First-principles data

Formula	Space group	Case	Functional	Result	experimental value
YP2	P21/c	(11-2) surface	r²SCAN+rVV10	surface formation energy 1.07 J m⁻²	-
In3Rh3Ge4	Im-3m, #229	-	r²SCAN	E_form -0.40 eV per atom	-
orthorhombic CrAg2O4	-	neutral V_O center, O-rich	r²SCAN+U	formation energy E_f 2.91 eV	-
Na4SiO4	P-1, #2	-	r²SCAN	E_form -2.28 eV per atom	formation enthalpy = -2083 kJ/mol, or -2.3985 eV/atom (298 K)
+2%-strained surface with H-Si-O-Si(CH2)(O)-F dimer units	-	-	VASP (PBE, initial state)	oxygen 1s binding-energy shift ΔEB -0.27 eV; Si 2p CLS (right atom) 1.25 eV	-
LaCuPb	P63/mmc	-	r²SCAN+rVV10	crystal density 8.91 g/cc; signed distance to the hull of all other phases (positive above) 30 meV per atom; E_coh 4.34 eV per atom; N(EF) 0.16 per eV per atom	-
ThLa3PO5	P3m1, #156	-	r²SCAN	calculated bandgap energy 1.37 eV	-
Nb2Ba5O10	Cmc2_1, #36	-	r²SCAN	E_form -3.09 eV per atom	-
SnPbNi4	I4/mmm, #139	-	r²SCAN	E_form 0.01 eV per atom	-
K3W2Mo4As6	I4/mmm	-	r²SCAN	crystal density 6.55 g/cc; signed distance to the hull of all other phases (positive above) 44 meV per atom; E_coh 4.22 eV per atom; N(EF) 0.13 per eV per atom	-
Pt3AcS4(1 1 0) surface	Pm-3n, #223	-	r²SCAN+rVV10	electron work function 5.06 eV	-
Mo2CsAs2	I4/mmm, #139	no spin	r²SCAN+rVV10	crystal density 6.58 g/cc; E_coh 4.17 eV per atom; N(EF) 0.136 per eV per atom	-